Calculated properties

We ran transition-state theory on rev-vdW-DF2 with r²SCAN+rVV10's prefactor on a single Fe atom adsorbed on clean WC(0001) with W as the outermost layer (remark: the same calculation in r2SCAN+rVV10 missed its lab check on barriers) and found that its rate per path of hopping in the easiest direction (25 °C) is 7.9e+06 s⁻¹, its rate per path of hopping in the easiest direction (100 °C) is 1e+08 s⁻¹, its rate per path of hopping in the easiest direction (250 °C) is 1.9e+09 s⁻¹ and its rate per path of hopping in the easiest direction (400 °C) is 9.6e+09 s⁻¹.

When a Zn atom (bonded to 4 O; 2.98 Å from the defect) at an O vacancy (charge +2; the missing O was bonded to 1 In, 1 Ga and 2 Zn; nearest metals Zn at 1.9 Å, Ga at 2.2 Å, In at 2.6 Å, Zn at 2.7 Å and Zn at 3.0 Å) in amorphous InGaZnO4 of low density (4.75 g/cm³) is calculated with LAK on r²SCAN geometries (remark: such values missed their lab check; a learned potential made the glass; includes a lasting rearrangement of the glass), the quadrupole coupling C_Q of ⁶⁷Zn is 34.2 MHz.

We ran ωB97M-V//r²SCAN+rVV10 on the reaction H(g) + SiH3* → SiH2* + H2(g) (abstraction by a radical) at a surface Si atom on otherwise H-covered 4H-SiC(0001) (a neighbouring Si bears H, 0.98 nm² cell) (remark: r2SCAN+rVV10 missed its lab check on barriers; no saddle was found) and found that its overall barrier (largest rise from any state to a later one, desorption included) is 0.05 eV.

When a Ga atom (with a share of the trapped electrons; neighbours O at 1.90, 1.92 and 1.93 Å; nearest metal Ga at 2.42 Å; 1.56 Å from the defect) at an O vacancy with one H 2.1 Å away (charge -1; as H on metal; the missing O was bonded to 3 Ga; the metals nearest to the vacant site are Ga at 1.4 Å, Ga at 1.6 Å, Ga at 2.2 Å, Ga at 3.2 Å and Ga at 3.6 Å) in Ga₂O₃ in the amorphous state is calculated with HSE06 on r²SCAN geometries (remark: such values missed their lab check; a learned potential made the glass; metals trap two of the electrons), the quadrupole coupling C_Q of ⁷¹Ga is 34.2 MHz and the field-gradient asymmetry η is 0.72.

We ran DD-r²SCAN on an iridium dopant on a silicon site (IrSi) in zinc-blende Si₀.₅Ge₀.₅ (F4̄3m) (an ordered alloy, net spin 1 μB at charge 0 and 0 μB at charge -1) (remark: the same atoms are lower as another defect; the spin is unsure; such values missed their lab check) and found that its emission width at 0 K (hole capture at charge -1) is 0.11 eV.

We ran harmonic transition-state theory on RPBE//rev-vdW-DF2 on the Si₂H₆* → SiH₃SiH₂* + H* step on Si-terminated CoSi₂(111) at an acetylacetonate (acac) precoverage of 3.4 nm⁻² (1.49 nm² cell, acac: acetylacetonate) (remark: the layer has a lower arrangement that the search missed; the surface itself rearranges; the layer rearranges into a higher form than its reference, and a lower one may exist) and found that its log10 of the reaction probability per collision from the gas (300 °C, if the layer doesn't block it) is -27.2.

We ran transition-state theory on HSE06-D3(BJ)//r²SCAN+rVV10 on the etch step (*N)SiF3 + Cl(g) → *N• + SiClF3(g) (Cl• breaking the last Si-N back bond, from the Si side; once the site has reacted with 2 HF) on β-Si₃N₄(0001) surface terminated with 6.0 F and 6.0 NH per nm² (1.50 nm² cell) (remark: this method missed its lab check on barriers; semilocal DFT tends to lower or remove radicals' barriers) and found that its log10 of the rate constant of crossing the barrier in s⁻¹ (from the adsorbed state, 25 °C) is 0.3, its log10 of the rate constant of crossing the barrier in s⁻¹ (from the adsorbed state, 250 °C) is 5.5 and its log10 of the rate constant of crossing the barrier in s⁻¹ (from the adsorbed state, 600 °C) is 8.2.

We ran DD-r²SCAN + one-dimensional multiphonon theory with HSE06 coupling on a scandium dopant on a gallium site adjacent to fluorine at an interstitial site (Sc_Ga–Fᵢ) in GaN (net spin 1 μB at charge 0 and 0 μB at charge -1) (remark: one charge is never the lowest (negative U); from an extrapolated curve; other routes probably dominate; such values missed their lab check badly, and real capture can be far faster) and found that its direct multiphonon capture cross-section at 300 K (hole capture at charge -1) is 1.1e-15 cm².

When the calcium vacancy (VCa) in cubic CaF₂ (net spin 0 μB at charge 0 and 1 μB at charge -1) is calculated with hybrid DFT (HSE06), the transition level above valence band (0/-1) is 1.65 eV and the transition level below conduction band (0/-1) is 7.79 eV.

We ran DFT (r2SCAN) on a gold dopant on a titanium site (AuTi) in rutile TiO₂ (P4₂/mnm) (charge -3) (remark: such values missed their lab check) and found that its initial-state O 1s binding-energy shift from the perfect crystal (mean over 2 atoms 2.1 Å from the defect's centre) is 0.38 eV, its initial-state O 1s binding-energy shift from the perfect crystal (mean over 4 atoms 2.3 Å from the defect's centre) is -0.07 eV and its initial-state O 1s binding-energy shift from the perfect crystal (mean over 4 atoms 3.5 Å from the defect's centre) is 0.02 eV.

When diffusion of the interstitial O along the coincidence interface of RuAl(110) with Ti-terminated TiN(111) (matched at 13:21 surface cells, rotated by 11.3°, TiN strained by 1.7% and -1.2%) is calculated with DFT-PBEsol (remark: the same calculation in r2SCAN missed its lab check; an idealized interface), the migration barrier (along [001]) is 1.51 eV, the migration barrier (along [1-10]) is 1.57 eV, the migration barrier in the easiest direction minus the bulk's is 0.13 eV and the migration barrier in the easiest direction minus the bulk's, plus the segregation energy is -2.20 eV.

When Br-doped CdTe (F-43m, 4.5×10²⁰ cm⁻³, 3.12% of Te sites substituted) (periodic array of neutral dopants, at the undoped r2SCAN+rVV10 lattice, no spin-orbit coupling) is calculated with TASK on r²SCAN geometries (remark: the same calculation in HSE06 missed its lab check; the sampled k-points may miss some valleys), the optical effective mass of the electrons is 0.402 m_e and the unscreened plasma energy is 1.24 eV.

We ran DFT (r2SCAN) on Si diffusion along the (21-31) twin boundary in hcp Ru (remark: this method missed its lab check) and found that its segregation energy from its most stable site in bulk Ru (negative if bound) is -1.13 eV.

We ran r²SCAN+rVV10 on one H2 molecule in amorphous MgAl2O4 (at one cell's lowest site, centred 2.37 Å from the nearest atom of the undisturbed glass, closest contact H to O 2.31 Å, at rest) (remark: a learned potential made the glass) and found that its harmonic wavenumber of the guest with the glass held still (highest mode) is 4320 cm-1, its harmonic wavenumber of the guest with the glass held still (2nd highest mode) is 690 cm-1, its harmonic wavenumber of the guest with the glass held still (3rd highest mode) is 640 cm-1, its harmonic wavenumber of the guest with the glass held still (4th highest mode) is 510 cm-1, its harmonic wavenumber of the guest with the glass held still (5th highest mode) is 410 cm-1 and its harmonic wavenumber of the guest with the glass held still (6th highest mode) is 360 cm-1.

We ran hybrid DFT (HSE06) on tetragonal (P42/nmc) HfO2 with Y on 9.38% of the cation sites and V on 9.38% of the cation sites (stress-free, one quasi-random Hf26Y3V3O64 cell) (remark: not checked against measurements; the tetragonal cell is distorted, and is tetragonal only on average) and found that its shortest edge of the pseudocubic cell is 5.080 Å, its middle edge of the pseudocubic cell is 5.110 Å and its longest edge of the pseudocubic cell is 5.198 Å.

We ran r²SCAN+rVV10 on the reaction O-H* + GeF4 → O-GeF3* + HF (first ligand exchange) on hydroxylated α-Al₂O₃(0001), with 15.3 bridging OH per nm² (1.37 nm² cell) and found that its highest occupied level of the slab (before the step, relative to vacuum) is -5.57 eV, its lowest unoccupied level of the slab (before the step, relative to vacuum) is -0.60 eV, its highest occupied level of the slab (after the step, with any gaseous product gone, relative to vacuum) is -6.43 eV and its lowest unoccupied level of the slab (after the step, with any gaseous product gone, relative to vacuum) is -1.93 eV.

When the recoil ejection of OH from the surface of rearranged form of hydroxylated hexagonal La2O3(0001), with OH (kick along the outward normal to the group OH as a whole, which has 2 O-La bonds to the surface and whose O lies 0.76 Å below the highest atom, 1.20 nm² cell at 0 K) is calculated with r²SCAN+rVV10 on r²SCAN geometries (remark: not checked against measurements), the frozen-atom removal energy (to take neutral OH far away with every atom frozen) is 5.65 eV.

When CH₂F₂ adsorbate on a bare m-HfO₂(1̄11) slab (coverage 0.76 per nm², intact) is calculated with RPBE-D3//r²SCAN+rVV10 (remark: not checked against measurements), the adsorption energy (negative if bound) is -0.45 eV.

When an O atom (bonded to 1 In and 2 Ga; 3.03 Å from the defect) at an O vacancy (charge +2; the missing O was bonded to 3 Ga; nearest metals Ga at 1.6 Å, Ga at 2.3 Å, Ga at 3.0 Å, Ga at 3.2 Å and Ga at 3.3 Å) in amorphous mixed oxide of indium, gallium and zinc in the atomic proportions 1:4:1 is calculated with LAK on r²SCAN geometries (remark: such values missed their lab check; a learned potential made the glass; includes a lasting rearrangement of the glass), the quadrupole coupling C_Q of ¹⁷O is 4.24 MHz.

When rhodium diffusion via vacancies in TaSi₂ (P6₂22) (on Ta's site, paired with a vacancy of Ta) is calculated with PBEsol on r²SCAN geometries (remark: not checked against measurements; an upper bound; a lower path may be missing; activation energies built on it missed their lab check), the migration barrier (in all three dimensions) is 5.51 eV and the top of the highest hop in which the guest moves (above the lowest guest-vacancy pair) is 3.65 eV.

We ran G0W0@ωB97X-D3(BJ)//ωB97X-D3(BJ) on gaseous PtF2 (name: platinum difluoride) (remark: not checked against measurements) and found that its binding energy of occupied level 7 (counted from the highest, with levels of like energy grouped) is 15.8 eV, its binding energy of occupied level 8 (counted from the highest, with levels of like energy grouped) is 15.9 eV, its binding energy of occupied level 9 (counted from the highest, with levels of like energy grouped) is 17.3 eV, its binding energy of occupied level 10 (counted from the highest, with levels of like energy grouped) is 18.3 eV, its binding energy of occupied level 11 (counted from the highest, with levels of like energy grouped) is 18.8 eV and its binding energy of occupied level 12 (counted from the highest, with levels of like energy grouped) is 36.4 eV.

When a native phosphorus interstitial (Pᵢ) in GaP (charge -1, C2 symmetry, local vibrational mode: the 3rd highest of 4 found about its light atoms, in a phonon gap) is calculated with DFT (r2SCAN), the angle of the motion from a ⟨111⟩ direction (for the defect's P) is 6 degrees.

When a carbon dopant on a boron site adjacent to hydrogen at an interstitial site (C_B–Hᵢ) in zinc-blende BN (charge +1, spin 1/2, about C3v symmetry, nucleus: N with 1 H at 1.04 Å and 3 B at 1.53 Å, 2.31 Å from the atom with the most spin) is calculated with r²SCAN on HSE06 geometries (remark: in a test radical the isotropic part was over 25% off the all-electron value), the isotropic ¹⁴N hyperfine coupling a is 38.5 MHz and the axial ¹⁴N hyperfine coupling b (A∥ = a + 2b) is 14.0 MHz.

We ran ωB97M-V//ωB97X-D3(BJ) on the gas-phase reaction Sn(NH₂)₂Cl₂ + NH₃ → Sn(NH₂)₃Cl + HCl and found that its reaction enthalpy at 298 K is 80.7 kJ/mol, its Gibbs energy of reaction at 100 °C and 1 bar is 82.1 kJ/mol, its Gibbs energy of reaction at 200 °C and 1 bar is 82.4 kJ/mol, its Gibbs energy of reaction at 300 °C and 1 bar is 82.5 kJ/mol and its Gibbs energy of reaction at 400 °C and 1 bar is 82.5 kJ/mol.

When the solute Ru on the (111) surface of Ir (Fm-3m) (unreconstructed, with the B step (close-packed, with a triangular microfacet), on the vicinal (332) surface with terraces 12.5 Å wide, one Ru per 8.1 Å of step, with Ru in place of a step-edge Ir atom) is calculated with RPBE on rescaled PBEsol geometries, the magnetic moment of Ru is 0.0 μB.

When gaseous TeCl(OSiMe3) (name: chloro(trimethylsiloxo)tellurium) is calculated with binary-encounter-Bethe (BEB) theory on G0W0 levels//ωB97X-D3(BJ) (remark: this method missed its lab check), the peak total electron-impact ionization cross section is 23.1 Å².

When GaN (space group P6_3mc) doped with 6.1×10²⁰ cm⁻³ of Cl replacing 1.39% of the N atoms (periodic array of neutral dopants, at the undoped r2SCAN lattice, no spin-orbit coupling) is calculated with TASK on r²SCAN geometries (remark: not checked against measurements), the shift of the valence band edge on doping (aligned at the host's cores) is -0.050 eV, the spectral weight kept by the valence band edge is 97 %, the share of the valence band edge on Cl is 0.1 %, the shift of the conduction band edge on doping (aligned at the host's cores) is -0.101 eV, the spectral weight kept by the conduction band edge is 98 % and the share of the conduction band edge on Cl is 0.4 %.

When the recoil ejection of WCl from the surface of Cl/W(110) at a coverage of 10.6 atoms/nm² (kick along the outward normal to the group WCl as a whole, which has 10 W-W bonds to the surface and whose W lies 2.38 Å below the highest atom, 0.85 nm² cell at 0 K, one trajectory after a recoil of 10.86 eV) is calculated with r²SCAN molecular dynamics, the rise of the WCl (at 181.91 fs) is 3.52 Å, the rise of the WCl (at 217.63 fs) is 4.01 Å, the rise of the WCl (at 257.82 fs) is 4.51 Å and the rise of the WCl (at 311.41 fs) is 5.02 Å.

When the reaction 18/5 CuAl(s) + Al(C2H5)3(g) → 2/5 Cu9Al4(s) + 3/4 Al4C3(s) + 15/4 CH4(g) is calculated with optB88-vdW//rev-vdW-DF2 (remark: this method missed its lab check, putting depositions too far uphill), the electronic reaction energy is -2.78 eV, the reaction free energy with each gas at 1 bar (200 °C) is -4.30 eV, the reaction free energy with each gas at 1 bar (300 °C) is -4.57 eV and the reaction free energy with each gas at 1 bar (400 °C) is -4.83 eV.

When Mg on In's site next to P on In's site in zinc-blende InP (F-43m) (charge -1, atom: P with 3 In at 2.52 to 2.53 Å, 2.3 Å from the defect) is calculated with DFT (r2SCAN), the Bader charge of P (ground state) is -0.75 e and the change in the Bader charge of P (from the perfect crystal) is 0.07 e.

When anti-site disordering in MoSi₂ (I4/mmm) (long-range order parameter 0.76, where 1 is ordered and 0 random, begun with parallel moments, atoms at rest, averaged over directions) is calculated with PBEsol + Kubo-Greenwood (remark: not checked against measurements; the true value may be far higher, owing to localization; the host has few or slow carriers, so it may be off severalfold; run without spin, though such a defect may be magnetic; relaxed without spin), the residual resistivity of one spin channel alone (spin parallel to the starting moments) is 800 μΩ cm and the residual resistivity of one spin channel alone (spin antiparallel to the starting moments) is 800 μΩ cm.

We ran PBEsol on HSE06 geometries on a beryllium dopant on an aluminum site adjacent to a zinc dopant on an aluminum site (BeAl–ZnAl) in AlN (charge -1, spin 1/2, about Cs symmetry, nucleus: N with 4 Al at 1.88 to 1.90 Å, 2.92 Å from the atom with the most spin, mean of 2 alike) and found that its isotropic ¹⁴N hyperfine coupling a is 1.57 MHz, its axial ¹⁴N hyperfine coupling b (A∥ = a + 2b) is 1.87 MHz, its quadrupole coupling eQVzz/h of ¹⁴N is 0.17 MHz and its net spin on the atom (in its Voronoi cell) is 0.034 electrons.